Computed values

Formula, Space group, Method, Result
RbBa2HfTaO7, P4/mmm, HSE06, theoretical min. direct gap 2.72 eV
Si9O2N6, No. 4, HSE06, theoretical min. direct gap 3.06 eV
Sr3Lu(BO3)3, No. 36, HSE06, theoretical min. direct gap 5.44 eV; mass per unit volume 5.01 g/cc; decomposition energy (negative if stable) 26 meV/atom
LiHg2InTe4, No. 82, HSE06, theoretical min. direct gap 1.20 eV; theoretical band gap including spin-orbit coupling 0.90 eV